Compound; Symmetry; Case; Theory; Remark; Result
bilayer of α-In2Se3 (fourfold side down) on α-In2Se3 (fourfold side up) midway between AcBbA BcCaB and AcBbA CaAbC stacking; -; biaxial strain ε = +1%, site order: bottom to top, uppercase = anion; rev-vdW-DF2; "not checked against measurements; a layer's own planes slip at some shifts, so it may keep its form only by symmetry; sensitive to the choice of valence shells"; "ΔE_stack vs. AcBbA BcCaB 21.85 meV per unit cell; vertical separation between the closest atomic planes of neighboring layers 3.155 Å"
surface reaction Al(C₂H₅)(ads) + H(ads) → Al(ads) + C₂H₆(ads) on Al/Sc-terminated Al₃Sc(111); -; -; harmonic transition-state theory on RPBE//rev-vdW-DF2; -; "log10 of the forward rate constant in s⁻¹ at 200 °C, per site at unit coverages -8.0; log10 of the forward rate constant in s⁻¹ at 300 °C, per site at unit coverages -4.3; log10 of the forward rate constant in s⁻¹ at 400 °C, per site at unit coverages -1.7; log₁₀(k_−1/s⁻¹), reverse step, per site with θ = 1 for each reacting adsorbate, T = 300 °C -3.1"
the reaction Ru(Me-amd)2(CO)2(g) + 3 [AlH(CH3)2]2(g) → RuAl6(s) + 2 CH3CHNCH3(g) + CH2NH(g) + HCN(g) + 2 CO(g) + 3 H2(g) + 12 CH3(g); -; Me-amd: N,N'-dimethylacetamidinate; rev-vdW-DF2; this method missed its lab check, putting depositions too far uphill; "E_elec(products) − E_elec(reactants) 26.08 eV; reaction free energy at 200 °C with each gas at 1 bar 13.19 eV; reaction free energy at 300 °C with each gas at 1 bar 10.85 eV; reaction free energy at 400 °C with each gas at 1 bar 8.54 eV"
Si2ON2; Cmc21; interstitial Al; hybrid DFT (HSE06); "a lower state may be missing; the host's gap may be too narrow; this method missed its lab check"; "(+3/+2) CTL above the VBM 2.06 eV; (+3/+2) CTL below the CBM 4.53 eV; (+2/+1) CTL above the VBM 2.46 eV; (+2/+1) CTL below the CBM 4.13 eV; (-2/-3) CTL above the VBM 5.78 eV; (-2/-3) CTL below the CBM 0.82 eV"
the gas-phase dissociative ionization e⁻ + RhMeF → RhF⁺ + CH3 + 2 e⁻; -; -; ωB97M-V//ωB97X-D3(BJ); not checked against measurements; thermochemical threshold E_th(0 K) 11.26 eV
one Cl2 molecule on free-standing monolayer h-BN with a ten-atom hole (two fused rings) whose 8 rim atoms each carry one H; -; TS geometry for translocation, relaxed defect not the same on both sides, one termed the upper side; r²SCAN+rVV10; the molecule can also react with the sheet; "height of its centre of mass above the sheet's mid-plane -1.11 Å; lateral offset d_∥ of the centre of mass relative to the defect centre 0.79 Å; acute angle between the molecule's axis and the sheet's normal 34 degrees; sum of the net atomic Bader charges in the molecule 0.00 e; shortest interatomic distance between the molecule's chlorine and the sheet's hydrogen 2.53 Å; shortest interatomic distance between the molecule's chlorine and the sheet's nitrogen 3.24 Å"
the gas-phase dissociative electron attachment e⁻ + InH2(OSiMe3) → InH2 + OSiMe3⁻; -; -; CCSD(T)//ωB97X-D3(BJ); not checked against measurements; thermochemical threshold E_th(0 K) 1.22 eV
ZnO; P6₃mc, No. 186; shear displacement of 1/3[11̄00] across the (0001) slip plane, slip between the narrowly spaced planes (glide set), 3% out-of-plane compression, p–V-type work against that constant normal stress counted; PBEsol on r²SCAN geometries; not checked against measurements; "γ_us (normal relaxation only) 1129 mJ/m²; generalized stacking fault energy (GSFE) at the end of the slip path, relaxed only normal to the fault plane 70.1 mJ/m²"